crystal  case  theory  remark  result
decomposition of adsorbed CH3C(CH3)N to adsorbed CH3C(CH2)N and adsorbed H on the silicon-terminated (10-11) face of hexagonal MoSi2  -  RPBE//rev-vdW-DF2  -  activation barrier from the adsorbed reactant 1.35 eV
surface reaction HCOOH_ads → HCOO_ads + H_ads on Rh(111) with 4.0 × 10¹⁴ cm⁻² of preadsorbed C  1.01 nm² cell  RPBE//rev-vdW-DF2  -  activation barrier from the adsorbed reactant 0.74 eV; reverse activation barrier from the separately adsorbed products 0.78 eV
Al(CH2CHCH2)(C2H5)* → Al(CH2CHCH2)* + C2H5* on Al/Rh-terminated RhAl(110)  -  r2SCAN+rVV10//rev-vdW-DF2  the same calculation in rev-vdW-DF2 missed its lab check; a bond is so stretched that an adsorbate may be little more than its pieces; the path may not begin at the reactant's pose  activation barrier from the adsorbed reactant 1.04 eV
MoO2F(ads) → MoOF(ads) + O(ads) on the Mo(110) surface  -  r2SCAN+rVV10//rev-vdW-DF2  the same calculation in rev-vdW-DF2 missed its lab check  activation barrier from the adsorbed reactant 0.22 eV
surface reaction N2H4* → NH2NH* + H* on the (111) face of iridium at an initial methylcyclopentadienyl (MeCp) coverage of 1.9 nm⁻²  1.61 nm² cell  r2SCAN+rVV10//rev-vdW-DF2  the same calculation in rev-vdW-DF2 missed its lab check on clean surfaces' barriers  activation barrier from the adsorbed reactant 0.75 eV; reverse activation barrier from the separately adsorbed products 1.09 eV
Co–CH3C(O)CHC(CH2)O bond cleavage, Co(CH3C(O)CHC(CH2)O)* → Co* + CH3C(O)CHC(CH2)O*, on Co/Si-terminated CoSi (100)  -  RPBE//rev-vdW-DF2  DFT didn't follow the whole path  activation barrier from the adsorbed reactant 1.16 eV
the reaction CHOH* → HCO* + H* on Ni/Si-terminated NiSi(010) (axes b < a < c)  -  r2SCAN+rVV10//rev-vdW-DF2  the same calculation in rev-vdW-DF2 missed its lab check  activation barrier from the adsorbed reactant 0.64 eV
the reaction cyclo[C(CH2CH3)CH2CHCHCHCH]* → PhEt* + H* on Ru(10-11)  PhEt: ethylbenzene  rev-vdW-DF2  this method missed its lab check  activation barrier from the adsorbed reactant 0.27 eV
breakdown of SiH3SiH2 already adsorbed on nickel (111) into SiH3* and SiH2*  -  optB88-vdW//rev-vdW-DF2  the same calculation in rev-vdW-DF2 missed its lab check; the path may rise further; a lower path, on which other bonds change too, may exist; only an estimate, as no saddle converged; further bonds break past the saddle  activation barrier from the adsorbed reactant 0.54 eV
decomposition of surface-bound Al(CH3)Br to surface-bound AlBr and CH3 on aluminum-terminated Al3Ta(110)  -  RPBE//rev-vdW-DF2  the saddle has no imaginary mode on a rigid slab; the top lies below the separated reactants or products  activation barrier from the adsorbed reactant 0.62 eV
*CNH → *NH + *C on β-Mo2N(001) (Mo/N-terminated)  -  optB88-vdW//rev-vdW-DF2  the same calculation in rev-vdW-DF2 missed its lab check; the program warned about an electronic state; the saddle has no imaginary mode on a rigid slab  activation barrier from the adsorbed reactant 1.35 eV
reaction Mo((CH3)3CN)2(N(CH3)2)* → Mo((CH3)3CN)(N(CH3)2)* + (CH3)3CN* on Si-terminated Mo3Si(110)  -  RPBE//rev-vdW-DF2  -  activation barrier from the adsorbed reactant 0.99 eV
*H2O → *OH + *H on the Co/Si-terminated CoSi2(110) facet  -  RPBE//rev-vdW-DF2  -  activation barrier from the adsorbed reactant 0.75 eV; energy of the transition state relative to the gas-phase reactant 0.55 eV
cyclo[CCHCHCHCHCH]* → cyclo[CCCHCHCHCH]* + H* on Ru/Si-terminated CsCl-type RuSi(110)  -  RPBE//rev-vdW-DF2  -  activation barrier from the adsorbed reactant 0.74 eV
Al(C2H5)Cl* decomposition to AlCl* + C2H5* on an Al-terminated γ-TiAl(110) slab  -  r2SCAN+rVV10//rev-vdW-DF2  the same calculation in rev-vdW-DF2 missed its lab check; the slab's lower magnetic state isn't used; the top lies below the separated reactants or products  activation barrier from the adsorbed reactant 0.37 eV
*AlCl2F → *AlCl2 + *F on the Al/Ir-terminated IrAl(110) facet  -  rev-vdW-DF2  this method missed its lab check; the saddle is mainly another motion than the bond's breaking  activation barrier from the adsorbed reactant 1.14 eV; energy of the transition state relative to the gas-phase reactant -1.07 eV
chlorine transfer from adsorbed Al(N(CH3)2)Cl to the Al-terminated Al3Ti(110) surface leaving adsorbed Al(N(CH3)2)  -  rev-vdW-DF2  this method missed its lab check; the top lies below the separated reactants or products  activation barrier from the adsorbed reactant 0.84 eV
CH3N(CH3)CHO(ads) → CH3N(CH3)CO(ads) + H(ads) on the Cu(111) surface  -  rev-vdW-DF2  this method missed its lab check  activation barrier from the adsorbed reactant 1.08 eV; energy of the transition state relative to the gas-phase reactant 0.44 eV
Ni(CH2CHCH2)2* ⟶ Ni(CH2CHCH2)(CH2CCH2)* + H* at the Ni-terminated (100) facet of δ-phase Ni2Si (lattice constants b < a < c)  -  rev-vdW-DF2  this method missed its lab check  activation barrier from the adsorbed reactant 0.80 eV; energy of the transition state relative to the gas-phase reactant -2.07 eV
reaction TiCpCl* → TiCl* + (Cp)* on N/Ti-terminated TiN(100)  -  rev-vdW-DF2  this method missed its lab check  activation barrier from the adsorbed reactant 2.13 eV
*CHCHCHC → *CCHCHC + *H on the Al/Ni-terminated NiAl(110) facet  -  rev-vdW-DF2  this method missed its lab check  activation barrier from the adsorbed reactant 0.77 eV